Computed values

Within GGA-PBEsol, InGaSb2 (space group P3m1) (-1.2% biaxial strain in the (10-10) plane) is found to have a V/N of 31.1 Å³ per atom.